{"compound": "Ca₄Ag₂PbBi", "space_group": "#166", "system": "Pd-on-Ag substitution, on 1 of 8 sublattice sites", "method": "DFT-PBE", "remark": "doubtful", "N(E) within ~0.4 eV of E_F [states/eV per atom]": 0.362}
{"compound": "Al₈C₃N₄", "space_group": "#166", "system": "neutral N vacancy defect (site 2 of 2), simulation box of 45 atoms", "method": "DFT-PBEsol", "N(E) within ~0.4 eV of E_F [states/eV per atom]": 0.062}
{"compound": "Co2ZrSi2", "space_group": "Fmmm", "system": "neutral Si vacancy, under -1% of biaxial strain in the (110) plane (on the ordered crystal's own axes), 25-atom cell", "method": "DFT-PBE", "N(E) within ~0.4 eV of E_F [states/eV per atom]": 0.727}
{"compound": "TiMoN", "space_group": "#119", "system": "C-on-N substitution (next to 2 Mo and 4 Ti), +0.8% equibiaxial strain parallel to (001), C doping level 25%", "method": "WC", "N(E) within ~0.4 eV of E_F [states/eV per atom]": 0.696}